Calculated properties

Zn2GeSe4 in I-42m, tetragonal by full matrix elements in PBEsol, on HSE06's bands => electron mobility from full matrix elements 380 cm²/(V s), hole mobility from full matrix elements 37 cm²/(V s)